First-principles data

Within rev-vdW-DF2, Ti2S3Se (C2/m) is found to have an average DOS within approximately ±0.4 eV of the Fermi level of 0.300 states/eV per atom.
CoGe₂ (Cmce) (-1% uniaxial deformation along [100]) was studied in r²SCAN, where its average DOS within approximately ±0.4 eV of the Fermi level equals 0.392 states/eV per atom, its elastic strain energy equals 0.951 meV atom⁻¹ and its applied uniaxial stress (σ > 0 for tension) equals -2.097 GPa.